Simulation summary

r2SCAN+rVV10 shifted to the HSE06 gap run on C₄H₉Br₂NO₂ (No. 19) finished: n_a(589 nm) = 1.67, refractive index n_b at 589 nm = 1.64, refractive index along the c axis at 589 nm = 1.63
r²SCAN run on Y₂PdSn₂ (No. 12) finished: average atomic basin volume of yttrium from Bader analysis = 17.5 Å³, average atomic basin volume of palladium from Bader analysis = 25.0 Å³, average atomic basin volume of tin from Bader analysis = 31.0 Å³
r²SCAN run on Y₂Pt₄GaSn₃ (No. 115) finished: volume per atom = 21 Å^3/atom
r2SCAN+rVV10 run on C₅H₁₈Cl₃N₅O₃RuS (No. 4) finished: n(Ru 4d) per atom summed over filled states = 6.9, VBM-referenced center of mass of the occupied Ru 4d partial DOS = -1.64 eV, n(C 2p) per atom summed over filled states = 2.6, VBM-referenced center of mass of the occupied C 2p partial DOS = -5.73 eV, n(O 2p) per atom summed over filled states = 4.8, VBM-referenced center of mass of the occupied O 2p partial DOS = -4.56 eV
r²SCAN run on Ba₃Sn₈Bi (No. 156) finished: R(450 nm) = 63 %, R(550 nm) = 66 %, R(633 nm) = 67 %, R(650 nm) = 67 %
r²SCAN run on Fe₄GaGe₃ (No. 146) finished: worst-axis ρ_0λ = 29.6 ×10⁻¹⁶ Ω m², spin polarization of the current = 51 %
r²SCAN run on LaPdAl2 (Cmcm) finished: n(La 5d) per atom summed over filled states = 2.1, La 5d-band center vs. E_F (occupied states) = -1.93 eV, n(La 4f) per atom summed over filled states = 0.1, La 4f-band center vs. E_F (occupied states) = -1.61 eV, n(Pd 4d) per atom summed over filled states = 9.2, Pd 4d-band center vs. E_F (occupied states) = -3.94 eV
HSE run on perovskite YbCoO₃ finished: largest magnitude of the magnetisation integrated over one Yb-centred atomic sphere = 0.99 μB
r2SCAN+rVV10 run on Cs₅V₂S₆ (No. 15) finished: V–S nearest-neighbor distance = 2.20 Å, Cs–S nearest-neighbor distance = 3.36 Å
r²SCAN run on Y₆Au₅Sn (No. 65) finished: interband ε_2 at 3 eV = 9.6, interband ε_2 at 5 eV = 6.1
r²SCAN run on MnCo₃P₄ (No. 6) finished: magnetic moment = 0.1 μ_B/atom
r2SCAN+U run on Ce3PuO8 (R-3m) finished: n(Pu 5f) per atom summed over filled states = 4.7, VBM-referenced center of mass of the occupied Pu 5f partial DOS = -1.28 eV, n(O 2p) per atom summed over filled states = 4.7, VBM-referenced center of mass of the occupied O 2p partial DOS = -2.47 eV
r2SCAN+rVV10 run on C11H11Cl4N3OPd (P-1) finished: splitting of the top two valence bands = 0.00 eV
r²SCAN run on AuGeAs₂ (No. 122) finished: average Au Bader charge = -0.24 e, average Ge Bader charge = 0.45 e, average As Bader charge = -0.10 e
r²SCAN run on HfZr₃CN₃ (No. 221) finished: free-carrier plasma frequency = 7.21 eV, rms Fermi velocity ⟨v_F²⟩^(1/2) = 9.27 ×10⁵ m/s, ρ_0λ product = 9.00 ×10⁻¹⁶ Ω m²
r²SCAN run on FeAsSe (No. 31) finished: N(E_F) = 0.086 per eV per atom